compound	symmetry	case	theory	remark	result
TaNiGa2	P4/mmm	-	PET-OMat-S (machine-learned potential)	-	GH 68.22 GPa; E_VRH 178.1 GPa; elastic stiffness constant C11 215.8 GPa; elastic stiffness constant C12 115.3 GPa; elastic stiffness constant C13 117.7 GPa; elastic stiffness constant C33 239.5 GPa
Sc3SiCP2N	Pm	-	MACE-MPA-0 (machine-learned potential)	-	GH 38.87 GPa; E_VRH 103.5 GPa; Poisson's ratio (Hill) 0.332; longitudinal sound velocity vl (polycrystalline) 6.829 km/s; polycrystalline shear wave velocity 3.425 km/s; Debye temperature derived from elastic moduli 456.6 K
La2CoPtC	P4/mmm	on the lattice of La2CoAuC	HSE06	doubtful	GH 28.09 GPa; E_VRH 72.45 GPa; elastic stiffness constant C11 163.2 GPa; elastic stiffness constant C12 57.79 GPa; elastic stiffness constant C13 22.33 GPa; elastic stiffness constant C33 60.43 GPa
monoclinic LuZrFeGe2	C2/m	-	MACE-MPA-0 (machine-learned potential)	-	GH 65.43 GPa; E_VRH 166.0 GPa; Poisson's ratio (Hill) 0.268; longitudinal sound velocity vl (polycrystalline) 4.884 km/s; polycrystalline shear wave velocity 2.748 km/s; Debye temperature derived from elastic moduli 347.9 K